DFT results

Calculations on Tc on Ga's site in InGaZnO4 (P2/m) (Ga and Zn ordered in rows, charge +2, spin 1, about Cs symmetry, nucleus: In with 6 O at 2.13 to 2.26 Å, 3.67 Å from the atom with the most spin, mean of 2 alike) with HSE (remark: the isotropic part lacks core polarization) yield a principal ¹¹⁵In hyperfine value (smallest in size) of 12.5 MHz, a principal ¹¹⁵In hyperfine value (middle in size) of 12.8 MHz and a principal ¹¹⁵In hyperfine value (largest in size) of 18.2 MHz.

Calculations on a vacancy of In next to a vacancy of O in bixbyite In2O3 (Ia-3) (charge 0, spin 1/2, on the In site with 6 O at a mean 2.19 Å, about C1 symmetry, nucleus: In with 6 O at 2.11 to 2.22 Å, 4.66 Å from the atom with the most spin) with HSE (remark: this charge is never the stable one; the isotropic part lacks core polarization) yield a principal ¹¹⁵In hyperfine value (smallest in size) of -10.8 MHz, a principal ¹¹⁵In hyperfine value (middle in size) of -12.2 MHz and a principal ¹¹⁵In hyperfine value (largest in size) of -12.4 MHz.